crystal, space group, method, Poisson's ratio (Hill average), longitudinal speed of sound in a polycrystal [km/s], transverse speed of sound in a polycrystal [km/s], elastic Debye temperature [K]
Y3PbC, "Pm-3m, No. 221", GGA-PBEsol, 0.199, 4.910, 3.011, 348.4